Simulation summary

Within HISS, Ca2NiAu3Ga4 (No. 115) ((100) in-plane biaxial strain of +1.2%) is found to have a density of states within about 0.2 eV of the Fermi level of 0.336 states/eV per atom and a mean in-plane stress, positive in tension of 1.119 GPa. Within rVV10, SnVS2Se2 (No. 187) is found to have a density of states within about 0.2 eV of the Fermi level of 0.566 states/eV per atom, a spin polarisation near the Fermi level of 18.15 % and a largest spin moment on one atom of 1.237 μB. Within WC, Mo2AlN (P63/mmc) (+1% biaxial strain in the (11-20) plane) is found to have a density of states within about 0.2 eV of the Fermi level of 0.696 states/eV per atom. La2Pd2Ag (No. 65) ((001) in-plane biaxial strain of -3%, no out-of-plane cell relaxation) was studied in r2SCAN-L, where its density of states within about 0.2 eV of the Fermi level equals 0.703 states/eV per atom. Within PBEsol, Zr4Ru2NiGa (No. 166) ([0001] axis strained by +1.6%, remaining dimensions unchanged) is found to have a density of states within about 0.2 eV of the Fermi level of 0.794 states/eV per atom, an energy relative to the unstrained cell of 2.459 meV/atom and a uniaxial stress, positive in tension of 3.122 GPa. ZrMoS4 (No. 12) was studied in LDA (VWN), where its density of states within about 0.2 eV of the Fermi level equals 0.639 states/eV per atom. Within WC, MoN (molybdenum mononitride) (No. 62) is found to have a density of states within about 0.2 eV of the Fermi level of 0.397 states/eV per atom. Within HSE06, hexagonal C40 titanium disilicide (P = 3 GPa) is found to have a density of states within about 0.2 eV of the Fermi level of 0.302 states/eV per atom.